DFT results

amorphous InGaZnO4 of low density (5.24 g/cm³), O atom (neighbours Zn at 1.91 Å (which has 3 O), Ga at 1.91 Å (3 O), Zn at 1.92 Å (4 O), Zn at 2.11 Å (4 O); 2.74 Å from the defect) at an O vacancy (charge 0; the missing O was bonded to 1 In, 1 Ga and 1 Zn; nearest metals In at 1.4 Å, Ga at 1.4 Å, Zn at 2.6 Å, Zn at 3.4 Å and Zn at 3.5 Å) / r2SCAN with half a core hole (remark: such values missed their lab check; a learned potential made the glass) / O K-edge XANES onset shift (same atom, with defect minus without): -0.60 eV / change in oxygen K-edge X-ray absorption centroid energy from that of the same atom without the defect: -0.07 eV
amorphous ternary oxide containing indium and gallium in a mole ratio of 1 to 2, O atom (of a hydroxyl; neighbours Ga at 1.93 Å (which has 5 O), In at 2.41 Å (7 O); H at 0.971 Å; 0.97 Å from the defect) at interstitial H (charge +1; as a hydroxyl; nearest metals Ga at 2.3 Å, In at 2.7 Å, Ga at 3.1 Å, In at 3.3 Å and Ga at 3.3 Å) / r2SCAN with half a core hole (remark: such values missed their lab check; a learned potential made the glass) / O K-edge XANES onset shift (same atom, with defect minus without): 2.52 eV / change in oxygen K-edge X-ray absorption centroid energy from that of the same atom without the defect: 1.31 eV
amorphous mixed oxide of indium, gallium and zinc in the atomic proportions 2:1:2, O atom (neighbours Ga at 1.84 Å (which has 4 O), Zn at 1.87 Å (3 O), Zn at 1.91 Å (4 O); 3.33 Å from the defect) at an O vacancy (charge 0; the missing O was bonded to 2 In and 1 Zn; nearest metals In at 1.9 Å, Zn at 2.3 Å, Zn at 2.6 Å, In at 2.7 Å and Zn at 3.2 Å) / r2SCAN with half a core hole (remark: such values missed their lab check; a learned potential made the glass; it may ionize in a larger cell) / O K-edge XANES onset shift (same atom, with defect minus without): -0.10 eV / change in oxygen K-edge X-ray absorption centroid energy from that of the same atom without the defect: 0.39 eV
amorphous In-Ga-Zn oxide (In:Ga:Zn = 10:1:1), O atom (neighbours In at 2.11 Å (which has 5 O), In at 2.20 Å (5 O), In at 2.21 Å (5 O), In at 2.30 Å (4 O); 2.7 Å from the defect) at an O vacancy (charge 0; the missing O was bonded to 4 In; nearest metals In at 1.5 Å, In at 1.9 Å, In at 2.4 Å, In at 2.6 Å and In at 3.7 Å) / r2SCAN with a full core hole (remark: such values missed their lab check; a learned potential made the glass; includes a lasting rearrangement of the glass) / O K-edge XANES onset shift (same atom, with defect minus without): -0.34 eV / change in oxygen K-edge X-ray absorption centroid energy from that of the same atom without the defect: -0.14 eV